SrGeP2O8 (space group C2/m)
functional: DD-RSH-CAM
theoretical smallest direct gap: 9.423 eV

HfPd2Zn (space group P63/mmc, #194)
functional: PET-MAD-S 1.6 (machine-learned potential)
lowest optical phonon at the zone centre (negative if imaginary): 71.66 cm⁻¹

Nb2RhSi2 (space group P4/mbm, #127)
functional: optB88-vdW
volume: 15 Å³/atom

Ti3Os (space group Immm, #71)
functional: DFT (PBEsol)
formation energy: -0.4 eV/atom

Na2SrPbI6 (space group R3, #146)
functional: DFT (PBEsol)
hole mass (harmonic mean over directions): 1.606 m_e
shear modulus (Hill average): 5.02 GPa
Young's modulus (Hill average): 13.62 GPa
elastic constant C11: 21.12 GPa
elastic constant C12: 12.31 GPa

VMoN (space group P4/nmm, #129)
functional: PET-OMAD-S (machine-learned potential)
remark: without LO-TO splitting
highest zone-center phonon frequency: 632 cm-1

SrN6 (space group Fddd, #70), under an applied pressure of 7.5 GPa
functional: DFT (PBEsol)
lowest optical phonon at the zone centre (negative if imaginary): -65.18 cm⁻¹

Mg4SnGeO8 (space group P3m1, #156)
functional: DFT (PBEsol)
formation energy: -2.2 eV/atom

CoPd2Ni3As3 (space group Amm2, #38)
functional: PET-OMat-S (machine-learned potential)
shear modulus (Hill average): 36.58 GPa
Young's modulus (Hill average): 101.8 GPa
highest zone-centre vibration of the computed cell: 273.1 cm⁻¹
energy of mixing from CoNiAs and PdNiAs in the P-62m structure: 2.780 meV/atom
Poisson's ratio (Hill average): 0.391
longitudinal speed of sound in a polycrystal: 4.702 km/s

RaBaSe2 (space group R-3m, #166)
functional: SOGGA
hole mass (harmonic mean over directions): 0.444 m_e
shear modulus (Hill average): 21.40 GPa
Young's modulus (Hill average): 54.35 GPa
elastic constant C11: 66.15 GPa
elastic constant C12: 21.59 GPa

TaNbCo2Si2 (space group P-4m2)
functional: hybrid DFT (HSE06)
density: 8.607 g/cm³
mean distance to the nearest neighbour: 2.411 Å
mean distance from Nb to its 4 nearest neighbours: 2.410 Å
mean distance from Ta to its 4 nearest neighbours: 2.414 Å

SrOF (space group C2/m)
functional: DFT (PBEsol)
remark: without LO-TO splitting
highest zone-center phonon frequency: 884 cm-1